DFT results

Zn3Cu4MgSr2 (space group P-4m2); DFT (r2SCAN); bare Drude plasma energy: 5.37 eV; minimum unscreened plasma energy over polarizations: 4.83 eV; lowest plasmon excitation energy: 10.87 eV; plasmonic figure of merit −ε′/ε″ at 633 nm: 1.9; αs (opaque sample): 22 %; visible light transmittance of a 10 nm film: 38 %